Simulation summary

When HZO (P2_1/m, No. 11) (-0.5% biaxial strain in the (010) plane) is calculated with DFT (PBE), the d_max from Hf to its first coordination shell is 2.070 Å and the εzz (z normal to the (010) plane) is 0.396 %.